1. hexagonal UFeGa (P-62m): PET-OMat-S (machine-learned potential) formation energy -0.23 eV per atom